compound  system  method  remark  size of the largest atomic moment that opposes the main one (in its PAW sphere) [μB]  size of the largest atomic moment (in its PAW sphere) [μB]
one CO molecule on free-standing graphene with a six-atom pore (one ring)  at the equilibrium physisorption geometry  HSE06-D3(BJ) on r2SCAN+rVV10 geometries  the molecule can also react with the sheet  0.58  0.58